monoclinic SeOCl2 (space group P21/m) was studied in DD-r²SCANH, where its theoretical minimum direct band gap equals 5.897 eV. ilmenite-type ZnGeO3 ((0001) biaxial strain, ε∥ = +2.4%, ε⊥ = 0) was studied in HSE, where its theoretical minimum direct band gap equals 4.033 eV.